Computed values

Calculations on S substituting for Cu at the non-ground-state (metastable) Σ5 (310)[001] symmetric tilt boundary in θ-CuAl₂ (solute replacing Cu at 1.4 Å from the GB plane, coverage of 1 atom per 0.91 nm²) with r2SCAN (remark: not checked against measurements; the solute relaxes over 1 Å off that site) yield a segregation energy from a substitutional site in bulk CuAl2 (negative if bound) of -1.02 eV.